First-principles data

When substitutional Si on the C site near the SiO<sub>2</sub>/4H-SiC(11-20) interface (on the 4H-SiC side, 6.8 Å from interface 1, site with 4 Si nearest neighbors) is calculated with TASK (remark: one site in one model; one charge is only metastable; the same calculation in HSE06 missed its lab check), the transition level above valence band of 4H-SiC (+2/+1) is -0.38 eV.